| compound | space group | system | functional | remark | result |
|---|---|---|---|---|---|
| Ni3GeSi2 | #25 | applied [001]–[100] shear of +4.5% | PET-OMat-S (machine-learned potential) | doubtful | energy relative to the unstrained cell 7.285 meV/atom; shear stress 4.311 GPa |
| CaGa4O7 | #15 | uniaxial strain ε = +1% along [010] | GFN1-xTB (tight binding) | - | energy relative to the unstrained cell 0.453 meV/atom; uniaxial stress, positive in tension 1.094 GPa |
| B20 MnGe | - | biaxially strained by +2% in the (111) plane | r2SCAN | doubtful | energy relative to the unstrained cell 5.823 meV/atom; mean in-plane stress, positive in tension 2.835 GPa |
| hexagonal Na2CO3 | - | biaxially strained by -1% in the (0001) plane | r2SCAN | - | energy relative to the unstrained cell 1.062 meV/atom; mean in-plane stress, positive in tension -1.429 GPa |